First-principles data

When the neutral Zr_Ir defect in Ir1 Mo1 Nb1 Zr1 in F4̄3m (supercell size: 32 atoms) is calculated with GGA-PBEsol, the N(E) within ~0.4 eV of E_F is 0.517 states/eV per atom.
When an Ir5 Pt1(110) slab in P4/mmm (7.7 Å slab) is calculated with r2SCAN+SOC (remark: doubtful), the N(E) within ~0.2 eV of E_F is 1.331 states/eV per atom.